Computed values

formula  space group  case  theory  remark  result
Sr2AuAg3Al4  C222  In substituting for Al (site 2 of 3), 1 in 12  DFT-PBEsol  -  N(E) within ~0.4 eV of E_F 0.479 states/eV per atom
Ca₆La₃AlGa₂N₃  C2/m, #12  -  DFT (r2SCAN)  -  N(E) within ~0.4 eV of E_F 0.757 states/eV per atom; Voigt–Reuss–Hill shear modulus 36.70 GPa; Young's modulus E in the Hill approximation 90.92 GPa; Γ-point frequency of the computational cell's topmost phonon branch 371.1 cm⁻¹; mixing energy relative to Ca₂LaAlN and Ca₂LaGaN in the P4/mmm structure 0.595 meV per atom; Poisson's ratio (Hill) 0.239
Co₄Ga₃Ge  R3, #146  substitutional silicon on the germanium site (Si_{Ge}), substituted fraction x = 1/4  DFT-PBEsol  -  N(E) within ~0.4 eV of E_F 0.895 states/eV per atom; spin polarization P close to the Fermi level -20.21 %; largest on-site spin moment 0.499 Bohr magnetons
Ru₄Rh  P-3m1, #164  substitutional platinum on the ruthenium site (Pt_{Ru}) (site 1 of 4), 4.17% Pt-doped  DFT (r2SCAN)  -  N(E) within ~0.4 eV of E_F 0.926 states/eV per atom
AuTlSb  Pna2₁, #33  -  AM05  -  N(E) within ~0.4 eV of E_F 0.303 states/eV per atom
CuInCrS₄  Imma, #74  -  DFT (LDA)  -  N(E) within ~0.4 eV of E_F 0.578 states/eV per atom; spin polarization P close to the Fermi level 52.31 %; largest on-site spin moment 2.960 Bohr magnetons
Ti₅Ge₃  P-31m, #162  substitutional indium on the germanium site (In_{Ge}), substituted fraction x = 1/18  BEEF-vdW  -  N(E) within ~0.4 eV of E_F 0.804 states/eV per atom
HfTiZr₂Ni₂Si₆  Cm, #8  -  hybrid DFT (HSE06)  -  N(E) within ~0.4 eV of E_F 0.409 states/eV per atom
Ti₂TaGe₆  C222, #21  substitutional silicon on the germanium site (Si_{Ge}) (next to 5 Ge, 1 Ta and 4 Ti), substituted fraction x = 1/24  r2SCAN+rVV10  -  N(E) within ~0.4 eV of E_F 0.322 states/eV per atom
Pt3Ge  C2/m  -  MS-PBEl  -  N(E) within ~0.4 eV of E_F 0.358 states/eV per atom
In₃AlN₂AsP  P1, #1  -  optB88-vdW  -  N(E) within ~0.4 eV of E_F 0.056 states/eV per atom
Ir3InAl2  P4/mmm  Ag substituting for In, 1 in 4  HLE17  -  N(E) within ~0.4 eV of E_F 0.283 states/eV per atom
Ag₁₂InAu₃  Fmm2, #42  -  DFT-PBEsol  -  N(E) within ~0.4 eV of E_F 0.266 states/eV per atom; mixing energy relative to Ag₃In and Ag₃Au in the Pmmn structure -2.708 meV per atom
WMn₂  Fd-3m, #227  neutral tungsten vacancy (V_{W}), 24-atom supercell  OFR2  -  N(E) within ~0.4 eV of E_F 1.271 states/eV per atom
Sc₂Mn₃Al  R-3m, #166  -  HSEsol  -  N(E) within ~0.4 eV of E_F 0.539 states/eV per atom
ZrPtPdIn  F-43m, #216  neutral zirconium-on-platinum antisite (Zr_{Pt}), 32-atom supercell  MS0  -  N(E) within ~0.4 eV of E_F 0.590 states/eV per atom
Nb8Mn  I4/mmm  neutral N interstitial, 27-atom cell  HSE12s  doubtful  N(E) within ~0.4 eV of E_F 0.818 states/eV per atom
Y3Rh2Au3  P-62m  -  HLE17  -  N(E) within ~0.4 eV of E_F 0.485 states/eV per atom
Cu₂SiTe₄  I-42m, #121  substitutional iodine on the tellurium site (I_{Te}), 3.12% I-doped  DFT (LDA)  -  N(E) within ~0.4 eV of E_F 0.603 states/eV per atom
Zr₂Sn₃S₃Se₇  P1, #1  -  rVV10  doubtful: it relaxed to a cell whose proportions differ from the given one's by over 8%  N(E) within ~0.4 eV of E_F 0.274 states/eV per atom
BaYB12  P4/mmm  Ga substituting for B (site 1 of 3), 1 in 24  DFT-PBEsol  -  N(E) within ~0.4 eV of E_F 0.076 states/eV per atom
L10 TiAl  -  substitutional germanium on the aluminum site (Ge_{Al}), substituted fraction x = 1/16  hybrid DFT (HSE06)  -  N(E) within ~0.4 eV of E_F 0.571 states/eV per atom
RuCo₃Ge₃Si  R3, #146  -  DFT (LDA)  -  N(E) within ~0.4 eV of E_F 0.691 states/eV per atom; spin polarization P close to the Fermi level -9.51 %; largest on-site spin moment 0.153 Bohr magnetons
Hf2TaNbC4  R-3m  -  hybrid DFT (HSE06)  doubtful: the average over energy may be far from the value at the Fermi level itself, and can even change the other way  N(E) within ~0.4 eV of E_F 0.236 states/eV per atom
Pd₉CuSn₂  P4/mmm, #123  -  hybrid DFT (HSE06)  -  N(E) within ~0.4 eV of E_F 0.519 states/eV per atom
rock-salt TaC  Fm-3m  Y substituting for Ta, 1 in 16  DFT-PBEsol  -  N(E) within ~0.4 eV of E_F 0.322 states/eV per atom
PdAu₆  P4/mmm, #123  substitutional cadmium on the gold site (Cd_{Au}) (10-fold site), substituted fraction x = 1/24  DFT (r2SCAN)  -  N(E) within ~0.4 eV of E_F 0.275 states/eV per atom
ZrNb4VN6  R3  neutral N vacancy (site 1 of 2), 48-atom cell  HISS  -  N(E) within ~0.4 eV of E_F 0.227 states/eV per atom
CdIn₄Sn₄  Cm, #8  -  DFT (LDA)  -  N(E) within ~0.4 eV of E_F 0.477 states/eV per atom
Y₂Sc₂O  P4/mmm, #123  neutral scandium vacancy (V_{Sc}) (12-fold site), 30-atom supercell  HISS  -  N(E) within ~0.4 eV of E_F 0.726 states/eV per atom
MgMnPd₁₄  P4/mmm, #123  neutral palladium vacancy (V_{Pd}) (site 2 of 5), 32-atom supercell  DFT-PBEsol  -  N(E) within ~0.4 eV of E_F 1.185 states/eV per atom; spin polarization P close to the Fermi level 2.65 %; M_tot per cell 10.75 Bohr magnetons; largest on-site spin moment 3.917 Bohr magnetons
ThZn₄  I4/mmm, #139  -  r2SCAN+SOC  -  N(E) within ~0.4 eV of E_F 0.498 states/eV per atom